Simulation summary

InGa₄P₂Sb₃ (R3m) (under 2 GPa) was studied in PET-MAD-S 1.6 (machine-learned potential), where its average volume per atom equals 25.6 A^3/atom.